formula & space group & system & functional & remark & result \\
\hline
Mo4Cr3 & Cmmm & - & LDA & - & density of states within about 0.4 eV of the Fermi energy 0.995 states/eV per atom \\
Sr$_{4}$CaO$_{5}$(110) slab & I4/m & 11.3 Å slab & r2SCAN+D4 & - & electron affinity χ 0.8 eV \\
In$_{3}$GaN$_{4}$ & I$\bar{4}$2m & - & GFN1-xTB (tight binding) & - & C$_{44}$ 43.51 GPa; VRH Poisson's ratio 0.312; empirical-model Hv 5.312 GPa; longitudinal sound velocity v$_{l}$ (polycrystalline) 4.600 km/s; transverse sound velocity v$_{t}$ of the polycrystalline aggregate 2.405 km/s; θ$_{D}$^el 317.6 K \\
Mg$_{3}$Y$_{3}$Au$_{2}$Ga & P$\bar{6}$2m & neutral missing Y atom (V$_\text{Y}$), 27-atom host supercell, chemical potentials taken from the elemental phases & r²SCAN & - & formation enthalpy 2.8 eV \\
zinc-blende GaN & F-43m & F substituting for N, 1 in 16 & HSE06 & doubtful: it includes the strain energy of another functional's geometry & energy of substitution 0.5 eV \\
In$_{4}$GaBAs$_{6}$ & P1 & Si atom occupying a B lattice site (Si$_\text{B}$), 1 out of 4 & LDA & - & computed electronic gap between occupied and empty levels 0.000 eV \\
Cd$_{4}$SiGeSe$_{8}$ & Amm2 & - & r²SCAN & - & threshold energy for strong absorption (10 per micrometer) 2.759 eV; R at 589 nm 23.36 %; refractive index at 589 nm 2.870; 589 nm extinction coefficient 0.047; refractive index at 193 nm 2.095; 193 nm extinction coefficient 1.536 \\
LaRhNiSnSb & Cmme & - & PBEsol & - & density of states within about 0.4 eV of the Fermi energy 0.579 states/eV per atom \\
CaSb$_{2}$F$_{12}$ & C2 & - & SevenNet-l3i5+D3(BJ) (machine-learned potential) & - & cell volume per atom 15 Å³/atom \\
K2NiF4-type calcium orthosilicate(100) slab & - & 3.6 Å slab & LDA & - & ionization energy 4.6 eV \\
Zr$_{2}$TiNi$_{4}$Sb$_{4}$ & I$\bar{4}$2m & Bi atom occupying a Sb lattice site (Bi$_\text{Sb}$) (site 1 of 2), 1 out of 12 & optB86b-vdW & doubtful: it includes the strain energy of another functional's geometry & energy of substitution 0.7 eV \\
WCr$_{2}$ & Fd$\bar{3}$m & - & PBEsol+DMFT & - & highest long-lived on-site d-electron moment in the paramagnetic (PM) phase 0.246 Bohr magnetons; max. d-shell μ$_{inst}$ 1.940 Bohr magnetons \\